Simulation summary

NdOsB4 (Pbam), (010) surface by DFT-r2SCAN => WF 3.83 eV